| Formula | System | Functional | Remark | log10(k/s⁻¹) from the adsorbed state at 250 °C |
|---|---|---|---|---|
| amorphous Si₃N₄ surface with 4.3 NH₂ nm⁻² and 4.3 NH nm⁻² | reaction [C2H3O2]* + Hf(NEtMe)4 → NEtMe* + [C2H3O2]Hf(NEtMe)3 (Hf(NEtMe)4 = tetrakis(ethylmethylamido)hafnium) at a full inhibitor layer of acetic acid (bound by AcOH + NH2* → C2H3O2* + NH3; 4.3 per nm²), less one molecule per cell,, lateral cell area 1.16 nm², under 10 Pa of gas | transition-state theory on HSE06-D3(BJ)//r2SCAN+rVV10 | not checked against measurements; crowded by its periodic images; from a constrained structure, not a true saddle; its edge-sharing tetrahedra may be unusually reactive; one patch of a glass that a learned potential made; the slab has a lower form; with estimated vibrations | -9.1 |
| non-crystalline SiO₂ with 4.1 surface OH groups per square nanometer | reaction O-[C4H12NSi]* + Ru(EtCp)(NC4H4) → O-Ru(NC4H4)* + [C4H12NSi]EtCp (Ru(EtCp)(NC4H4) = (ethylcyclopentadienyl)(pyrrolyl)ruthenium) at a full inhibitor layer of bis(dimethylamino)dimethylsilane (bound by SiMe2(NMe2)2 + H* → SiC4H12N* + C2H7N; 2.1 per nm²), less one molecule per cell,, lateral cell area 1.45 nm², under 10 Pa of gas | transition-state theory on rev-vdW-DF2//r2SCAN+rVV10 | not checked against measurements; from a constrained structure, not a true saddle; one patch of a glass that a learned potential made; the reference layer relaxed to a lower form; the slab has a lower form; with estimated vibrations | -35.1 |